Calculated properties

At the rSCAN level, Ti2Si (space group I4/mcm) (remark: doubtful: it includes the strain energy of another functional's geometry) shows an energy relative to the P-62m structure of 5.89 meV/atom. According to HSE12s, PtAg5 (space group P-6m2) (remark: doubtful: it includes the strain energy of another functional's geometry) has an energy relative to the P-62m structure of 0.60 meV/atom.